Task: estimate the HSE06 result for monoclinic In3AsP2 (No. 9).
Answer: p-type Fermi surface complexity factor calculated with the HSE06 hybrid functional 1.6, hole mass mh along the lowest-mass direction with the HSE06 hybrid functional 0.44 m0, HSE06-calculated hole mass mh along the highest-mass direction 0.53 m0, HSE06 minimum direct VB1–VB2 splitting near the VBM 0.01 eV, assured HSE06 complexity factor for holes 1.6 and assured hole DOS mass mdh calculated with the HSE06 hybrid functional 0.66 m0

Q: What does AMSET without the carriers' screening of phonons (r²SCAN's bands fitted to HSE06's, with spin-orbit coupling) give for monoclinic BiIn3S6 (No. 11)?
A: The POP share of the total electron scattering rate at 600 K (pure crystal) is 97 %, the best-to-worst-axis S²σ ratio at 600 K from AMSET, at the electron concentration that maximizes the best-axis S²σ is 14.8, the AMSET power factor at 600 K and optimal electron doping along the most favourable axis is 6.5 μW/(cm K²), the σ (AMSET, ne = 10¹⁹ cm⁻³, T = 600 K) is 5 S/cm and the electron drift mobility μ computed using AMSET at a carrier density of 10¹⁹ cm⁻³ and 600 K is 3 cm2/V·s.